According to DFT-r2SCAN, V3C2 (Cmcm) has a Drude plasma energy ħΩ_p of 3.78 eV, an rms electron group velocity at EF of 3.46 ×10⁵ m/s, a ρλ of 13.0 ×10⁻¹⁶ Ω m², a smallest intraband plasma frequency of 3.27 eV, a largest principal value of ωp of 4.49 eV and a figure of merit ρλ along the optimal transport axis of 10.1 ×10⁻¹⁶ Ω m².